With GGA-PBEsol, we obtain for Eu₃BaH₄Cl₄ in I4mm, tetragonal a magnetic moment per atom of 1.75 μB/atom.
With LDA, we obtain for the (010) Mo₂WTa₂ surface in Fmm2, orthorhombic (9.1 Å film) (remark: doubtful: it includes the strain energy of another functional's geometry) a surface energy σ of 3.06 J/m2.
With PET-MAD-S 1.6 (machine-learned potential), we obtain for WCs₂OBr₃Cl₂ in Fmm2, orthorhombic an isotropic aggregate VS of 1.169 km s⁻¹ and a Debye temperature derived from elastic moduli of 121.1 K.
With PBEsol+DMFT, we obtain for Ir₄NbTa in P1, triclinic a largest long-lived d-shell local moment in the paramagnetic state of 0.061 Bohr magnetons, a largest instantaneous d-electron local moment of 1.690 Bohr magnetons and a quasiparticle mass enhancement factor m*/mb of 1.014.